DFT results

r²SCAN+rVV10 predicts that orthorhombic VSO4F3 in No. 60 has an electric field gradient (EFG) V_zz at vanadium nuclei of 12.7 ×10²¹ V/m², a V quadrupolar asymmetry parameter η_Q of 0.39, a V NQCC (absolute value) of 16.0 MHz, a highest NQR transition frequency for V of 3.37 MHz, an electric field gradient (EFG) V_zz at sulfur nuclei of -8.71 ×10²¹ V/m² and a S quadrupolar asymmetry parameter η_Q of 0.56.

r2SCAN predicts that monoclinic Rh2Ni6V in No. 12 has an electric field gradient (EFG) V_zz at vanadium nuclei of 1.68 ×10²¹ V/m², a V quadrupolar asymmetry parameter η_Q of 0.15, a V NQCC (absolute value) of 2.12 MHz, a highest NQR transition frequency for V of 0.453 MHz, an electric field gradient (EFG) V_zz at rhodium nuclei of -4.10 ×10²¹ V/m² and a Rh quadrupolar asymmetry parameter η_Q of 0.09.

r2SCAN gives rhombohedral Au3Pd3Y in No. 148 an electric field gradient (EFG) V_zz at yttrium nuclei of 1.45 ×10²¹ V/m², an Y quadrupolar asymmetry parameter η_Q of 0.00, an electric field gradient (EFG) V_zz at palladium nuclei of 4.30 ×10²¹ V/m², a Pd quadrupolar asymmetry parameter η_Q of 0.91, a Pd NQCC (absolute value) of 68.7 MHz and a highest NQR transition frequency for Pd of 18.4 MHz.

r2SCAN predicts that tetragonal InCsGe in No. 129 has an electric field gradient (EFG) V_zz at cesium nuclei of 1.26 ×10²¹ V/m², a Cs quadrupolar asymmetry parameter η_Q of 0.00, a Cs NQCC (absolute value) of 0.105 MHz, a highest NQR transition frequency for Cs of 0.022 MHz, an electric field gradient (EFG) V_zz at indium nuclei of -4.48 ×10²¹ V/m² and an In quadrupolar asymmetry parameter η_Q of 0.00.

r²SCAN+rVV10 predicts that C18H9Cl2F3N4O in P21 has an electric field gradient (EFG) V_zz at oxygen nuclei of 13.5 ×10²¹ V/m², an O quadrupolar asymmetry parameter η_Q of 0.48, an O NQCC (absolute value) of 8.36 MHz and a highest NQR transition frequency for O of 2.41 MHz.

r²SCAN+rVV10 predicts that cubic Bi4Au3Nd3 in No. 220 has an electric field gradient (EFG) V_zz at bismuth nuclei of -46.2 ×10²¹ V/m², a Bi quadrupolar asymmetry parameter η_Q of 0.00, a Bi NQCC (absolute value) of 471 MHz and a highest NQR transition frequency for Bi of 78.5 MHz.

r2SCAN predicts that hexagonal Al3CoHf3Si2 in No. 189 has an electric field gradient (EFG) V_zz at silicon nuclei of -1.75 ×10²¹ V/m² and a Si quadrupolar asymmetry parameter η_Q of 0.00.

r²SCAN+rVV10 gives triclinic C6H16CaN14O10 in No. 2 an electric field gradient (EFG) V_zz at calcium nuclei of 1.14 ×10²¹ V/m², a Ca quadrupolar asymmetry parameter η_Q of 0.89, a Ca NQCC (absolute value) of 1.13 MHz and a highest NQR transition frequency for Ca of 0.221 MHz.